First-principles data

Calculations on intermetallic Ru4Pt3 [R-3m, No. 166] with r2SCAN meta-GGA yield a net magnetization of 0.0 μ_B/atom.
Calculations on the titanium platinum silicide TiPt5Si [P4/mmm, No. 123] (reactions: hydrogen, pH: 0) with RPBE yield a HER limiting potential (RPBE) of -0.10 V and a free energy of adsorption of H with the RPBE functional of -0.10 eV.
Calculations on the erbium palladium silicide ErPd3Si2 [Imma, No. 74] with r2SCAN meta-GGA yield a bulk modulus B0 of 155 GPa.
Calculations on the manganese nickel boride Mn16Ni47B [I4/mmm, No. 139] with r2SCAN meta-GGA yield a formation energy from the elements of -0.2 eV atom⁻¹.
Calculations on the yttrium magnesium zirconium oxide Y2MgZrO6 [P2_1/c, No. 14] with r2SCANh yield a formation energy from the elements of -3.6 eV atom⁻¹.
With r2SCAN+rVV10, we obtain for a neutral silver monovacancy (V_Ag) in calcium silver antimonide Ca2AgSb [Fm-3m, No. 225] (Ag-rich limit) a defect formation enthalpy ΔHf of 0.1 eV.
Calculations on the radium aluminum silicide RaAl3Si [P4/nmm, No. 129] with r2SCAN meta-GGA yield a bulk modulus B0 of 55 GPa.
With r2SCAN+rVV10, we obtain for the (001) surface of CsIr2B2 [I4/mmm] a surface energy of 0.5 J/m².
Calculations on Mn3Fe2Ge2Si [Cmcm, No. 63] with r2SCAN meta-GGA yield a modulus of elasticity in shear of 62 GPa and a Young's modulus of 159 GPa.
With r2SCAN meta-GGA, we obtain for intermetallic WZn2Ga [P4/mmm, No. 123] (remark: the magnetic order is undecided) a net magnetization of 0.0 μ_B/atom.
With r2SCAN meta-GGA, we obtain for the (120) surface of ruthenium iridium boride Ru7IrB16 [Pmm2, No. 25] a work function φ of 5.3 eV.
With G₀W₀@r2SCAN, we obtain for TlHo3(AsO4)4 [P-4m2] (remark: 4f levels left out) a bandgap calculated with G0W0 of 4.63 eV.
With r2SCAN+rVV10, we obtain for the cadmium beryllium telluride CdBe4Te5 [Imm2, No. 44] a net magnetization of 0.0 μ_B/atom.
Calculations on the (100) surface of nickel manganese fluoride NiMnF8 [Imm2, No. 44] with HSE06, as a correction to r2SCAN+rVV10 (remark: a learned potential puts a cut that couldn't be used 0.11 J/m² lower) yield an ionisation potential at the HSE06 level of 11.41 eV and a hybrid-functional (HSE06) electron affinity at the most stable facet of 8.68 eV.
With r2SCAN, for its lowest face, we obtain for Al [Fm-3m] an E_surf of 0.94 J/m² and a workfunction ϕ of 4.09 eV. Experimentally, it has a work function of 4.28 eV (clean metal electrode).
Calculations on Hg8AlSbSi2Te16 [P-4, No. 81] with r2SCAN+rVV10 yield a cell volume per atom of 33 Å³ per atom.
Calculations on TmTa2Pt15Sn2 [R-3m] with r2SCAN meta-GGA yield a formation energy from the elements of -0.7 eV atom⁻¹.
Calculations on the calcium mercury tin phosphide CaHgSn2P2 [P-3m1, No. 164] with r2SCAN+rVV10 yield a modulus of elasticity in shear of 23 GPa and a Young's modulus of 58 GPa.
With r2SCAN meta-GGA, we obtain for the yttrium bismuth oxide YBi3O6 [R3c, No. 161] a calculated energy gap of 3.0 eV.
With HSE06 hybrid DFT, we obtain for Cd4TeS7 [R3] a calculated energy gap of 1.9 eV.
Calculations on the terbium silver antimonide Tb5Ag2Sb [I4/mcm, No. 140] with r2SCAN+rVV10 yield a resistivity scaling figure of merit ρ0 × λ of 25.5 10⁻¹⁶ Ω m², a resistivity × electron MFP, best axis of 25.1 10⁻¹⁶ Ω m², a ρλ along the worst axis of 26.3 10⁻¹⁶ Ω m² and a transport spin polarization (negative if minority spins dominate) of 0.00 %.
With r2SCAN+rVV10, we obtain for HgPo [F-43m, No. 216] a net magnetization of 0.0 μ_B/atom.
Calculations on NaSiBO4 [Cc, No. 9] with HSE06 hybrid DFT yield a calculated energy gap of 7.6 eV.
With r2SCAN, with faces that a learned potential relaxed and DFT didn't, we obtain for LiAsTeO6 [P-31c, No. 163] (face: (0 0 1)) an energy of formation of a 5 nm nanocrystal based on surface slabs optimised with an ML potential instead of DFT of -1.297 eV atom⁻¹.
Calculations on the (111) surface of iron cobalt nickel boride Fe3Co4Ni16B6 [F-43m, No. 216] with RPBE yield an Ead of H using RPBE of -0.46 eV, a *OH adsorption energy ΔE from RPBE of -0.27 eV and a ΔE_H* − ΔE_OH* from RPBE of -0.20 eV.
With r2SCAN meta-GGA, we obtain for Ti2V10W3Ag5 [P4/nmm] a cell volume per atom of 15 Å³ per atom.
Calculations on the titanium aluminum silicide TiAlSi [P4/nmm, No. 129] with r2SCAN meta-GGA yield a calculated energy gap of 0.0 eV.
With r2SCAN meta-GGA, we obtain for TaSi [Immm] a mass per unit volume of 10.60 g cm⁻³, a formation energy with respect to competing phases of 91 meV atom⁻¹, a cohesive energy of 6.80 eV atom⁻¹ and a density of states at the Fermi energy of 0.14 per eV per atom.
With r2SCAN meta-GGA, we obtain for CsCl-type BaS a formation energy from the elements of -2.2 eV atom⁻¹. In the lab, BaS (Fm-3m) shows a formation enthalpy of -460.2 kJ/mol (298.15 K).
Calculations on intermetallic KNa2Y3Hg4 [P4/nmm, No. 129] with r2SCAN+rVV10 yield a modulus of elasticity in shear of 8 GPa and a Young's modulus of 19 GPa.
Calculations on the tungsten rhenium carbide WRe3C2 [P-6m2, No. 187] with r2SCAN meta-GGA yield a formation energy from the elements of -0.1 eV atom⁻¹.
Calculations on cubic AlP with r2SCAN meta-GGA yield a cell volume per atom of 21 Å³ per atom.